compound, symmetry, system, functional, remark, result
beta-silicon nitride, -, "substitutional C on the Si site neighboring substitutional O on the N site, charge +1, Cs symmetry, local vibrational mode: the 2nd highest of 3", r²SCAN, -, Δω_harm (¹²C→¹³C at defect C) -27.5 1/cm
Cl on O's site in amorphous In-Zn oxide (In:Zn = 1:1), -, "at an O site originally bonded to Zn at 1.96 Å, In at 2.09 Å, In at 2.14 Å, Zn at 2.22 Å, Fermi level at the conduction band minimum, against ½Cl2 and ½O2", HSE, a learned potential made the glass; not checked against measurements; one site in one model; includes a lasting rearrangement of the glass, "E_form, charge state -1 3.20 eV"
amorphous In-Ga-Zn oxide (In:Ga:Zn = 1:4:1), -, "Ga atom (neighbours O at 1.91, 1.94, 1.99, 2.00, 2.01 and 2.33 Å; nearest metal Ga at 2.82 Å), defect-free, quenched sample 1", r2SCAN ΔSCF, not checked against measurements; a learned potential made the glass, Ga 2p BE shift vs. mean Ga BE of the defect-free film -0.27 eV
α-quartz SiO2, P3221, "B on Si's site next to Mg on Si's site, charge 0, spin 1/2, about C1 symmetry, nucleus: Si with 4 O at 1.56 to 1.64 Å, 4.0 Å from the atom with the most spin", HSE, the isotropic part lacks core polarization, isotropic ²⁹Si hyperfine parameter A_iso -0.17 MHz; anisotropic ²⁹Si hyperfine constant b (A∥ = a + 2b) -0.24 MHz